Simulation summary

Within r²SCAN+rVV10, C12H17NO7 (C2) is found to have a m*_DOS (electrons) of 6.6 m₀, an effective DOS N_c (T = 300 K) of 4.3e+20 cm⁻³, a ΔE to next CB of 0.01 eV, a hole DOS effective mass of 14 m₀, an effective density of states at the valence band edge at 300 K of 1.3e+21 cm⁻³ and a splitting of the top two valence bands of 0.01 eV.